DFT results

When PhSH adsorbed on Ru(0001), with a quarter layer of O in hcp hollows (2×2) (0.99 intact molecules per nm²) is calculated with vdW-DF2 (remark: at best metastable, as a reacted form is lower in r2SCAN+rVV10), the shortest bond from adsorbate S to surface Ru is 2.56 Å.